Simulation summary

1. bare Mo(110), reaction MoOCl4 → MoOCl3* + Cl* at a full inhibitor layer of acetic acid (bound by AcOH → C2H3O* + O* + ½ H2; 3.9 per nm²), less one molecule per cell,, 1.54 nm² cell, gas at 10 Pa: transition-state theory on rev-vdW-DF2//r2SCAN+rVV10 (remark: not checked against measurements; from a constrained structure, not a true saddle; with estimated vibrations) log10 k_fwd (k_fwd in s⁻¹, adsorbed reactant) at 400 °C 12.2
2. bare W(110) surface, reaction Hf(NMe2)4 → Hf(NMe2)3* + NMe2* (Hf(NMe2)4 = tetrakis(dimethylamido)hafnium) at a full inhibitor layer of pyrrole (bound by pyrrole → C4H4N* + ½ H2; 4.7 per nm²), less one molecule per cell,, 1.48 nm² supercell, gas pressure 10 Pa: transition-state theory on optB88-vdW//r2SCAN+rVV10 (remark: not checked against measurements; with estimated vibrations) log10 k_fwd (k_fwd in s⁻¹, adsorbed reactant) at 250 °C -11.0
3. amorphous HfO₂ film surface with an areal OH density of 6.7/nm², reaction O-H* + Ru(dmbd)(CO)3 → O-Ru(CO)3(dmbd·H)* (Ru(dmbd)(CO)3 = tricarbonyl(2,3-dimethylbutadiene)ruthenium), 1.19 nm² supercell, gas pressure 10 Pa: transition-state theory on optB88-vdW//r2SCAN+rVV10 (remark: r2SCAN+rVV10 missed its lab check on sticking probabilities; a lower path may exist; one patch of a glass that a learned potential made; with estimated vibrations) log10 k_fwd (k_fwd in s⁻¹, adsorbed reactant) at 250 °C -3.5
4. amorphous Ta₂O₅ film surface with an areal OH density of 4.7/nm², reaction MoCl5 → MoCl4* + Cl* at a full inhibitor layer of aniline (bound by aniline + OH* → C6H6N* + H2O; 3.9 per nm²), 1.27 nm² supercell, gas pressure 10 Pa: transition-state theory on HSE06-D3(BJ)//r2SCAN+rVV10 (remark: not checked against measurements; from a constrained structure, not a true saddle; its electronic state is in doubt; one patch of a glass that a learned potential made; the adsorbed precursor is ionized, so this holds only at about one per cell; the constraint may raise the top; the slab has a lower form; with estimated vibrations) log10 k_fwd (k_fwd in s⁻¹, adsorbed reactant) at 400 °C -2.2
5. amorphous SiO2 with 4.1 OH per nm², reaction O-[C6H15Si]* + Ru(EtCp)2 → O-Ru(EtCp)* + [C6H15Si]EtCp (Ru(EtCp)2 = bis(ethylcyclopentadienyl)ruthenium) at a full inhibitor layer of butyl(dimethylamino)dimethylsilane (bound by SiMe2(nBu)(NMe2) + H* → SiC6H15* + C2H7N; 2.1 per nm²), 1.45 nm² cell, gas at 10 Pa: transition-state theory on optB88-vdW//r2SCAN+rVV10 (remark: not checked against measurements; from a constrained structure, not a true saddle; one patch of a glass that a learned potential made; the slab has a lower form; with estimated vibrations) log10 k_fwd (k_fwd in s⁻¹, adsorbed reactant) at 250 °C -29.6
6. bare Ru(0001) surface, reaction Ru(tmm)(CO)3 → C7H5O3Ru* + H* (by C-H scission; Ru(tmm)(CO)3 = tricarbonyl(trimethylenemethane)ruthenium) at a full inhibitor layer of methanethiol (bound by MeSH → CH3S* + ½ H2; 6.3 per nm²), 1.57 nm² supercell, gas pressure 10 Pa: transition-state theory on rev-vdW-DF2//r2SCAN+rVV10 (remark: not checked against measurements; an unconfirmed saddle; the inhibitors move aside, over an unknown barrier; with estimated vibrations) log10 k_fwd (k_fwd in s⁻¹, adsorbed reactant) at 250 °C -7.9
7. amorphous Al₂O₃ film surface with an areal OH density of 7.2/nm², reaction Mo(CO)6 → Mo(CO)5* + CO at a full inhibitor layer of butylphosphonic acid (bound by BuPO3H2 + OH* → PC4H10O3* + H2O; 5.4 per nm²), 1.11 nm² supercell, gas pressure 10 Pa: transition-state theory on ωB97M-V//r2SCAN+rVV10 (remark: not checked against measurements; a structure isn't fully relaxed; from a constrained structure, not a true saddle; one patch of a glass that a learned potential made; the reference layer relaxed to a lower form; the slab has a lower form; with estimated vibrations) log10 k_fwd (k_fwd in s⁻¹, adsorbed reactant) at 250 °C -107.6
8. a-Si₃N₄ with 4.3 NH₂/nm² and 4.3 NH/nm², reaction N-H* + Mo(MeCp)(CO)2(NO) → N-Mo(CO)2(NO)* + MeCpH (Mo(MeCp)(CO)2(NO) = dicarbonyl(methylcyclopentadienyl)(nitrosyl)molybdenum) at a full inhibitor layer of acetic acid (bound by AcOH + NH2* → C2H3O2* + NH3; 4.3 per nm²), 1.16 nm² supercell, gas pressure 10 Pa: transition-state theory on HSE06-D3(BJ)//r2SCAN+rVV10 (remark: not checked against measurements; its edge-sharing tetrahedra may be unusually reactive; one patch of a glass that a learned potential made; the slab has a lower form; with estimated vibrations) log10 k_fwd (k_fwd in s⁻¹, adsorbed reactant) at 250 °C -15.6
9. bare TiN(100), reaction [C4H7O]* + Hf(NMe2)4 → NMe2* + [C4H7O]Hf(NMe2)3* (Hf(NMe2)4 = tetrakis(dimethylamido)hafnium) at a full inhibitor layer of butanal (bound by butanal → C4H7O* + ½ H2; 5.6 per nm²), less one molecule per cell,, 1.78 nm² cell, gas at 10 Pa: transition-state theory on optB88-vdW//r2SCAN+rVV10 (remark: not checked against measurements; an unconfirmed saddle; with estimated vibrations) log10 k_fwd (k_fwd in s⁻¹, adsorbed reactant) at 250 °C -8.9
10. amorphous TiO2 with 4.1 OH per nm², reaction Ru(tmm)(CO)3 → Ru(tmm)(CO)2* + CO (Ru(tmm)(CO)3 = tricarbonyl(trimethylenemethane)ruthenium) at a full inhibitor layer of acetic acid (bound by AcOH + OH* → C2H3O2* + H2O; 4.1 per nm²), less one molecule per cell,, 1.46 nm² cell, gas at 10 Pa: transition-state theory on ωB97M-V//r2SCAN+rVV10 (remark: not checked against measurements; from a constrained structure, not a true saddle; its electronic state is in doubt; one patch of a glass that a learned potential made; with estimated vibrations) log10 k_fwd (k_fwd in s⁻¹, adsorbed reactant) at 250 °C -4.3
11. silicon (100) surface, 2×1 dimer reconstruction, with one hydrogen atom on each dimer atom, reaction Si-H* + SiH3Me → Si-SiH2Me* + H2 (SiH3Me = methylsilane), 1.18 nm² supercell, gas pressure 10 Pa: transition-state theory on optB88-vdW//r2SCAN+rVV10 (remark: r2SCAN+rVV10 missed its lab check on sticking probabilities; with estimated vibrations) log10 k_fwd (k_fwd in s⁻¹, adsorbed reactant) at 250 °C -9.4